First-principles data

compound & symmetry & system & functional & r2SCAN rms vibrational amplitude of Cs per Cartesian direction at 298 K [angstrom] \\
\hline
Cs$_{4}$GaAlBi$_{4}$ & P2$_{1}$/m & element: Cs & r2SCAN, harmonic & 0.203 \\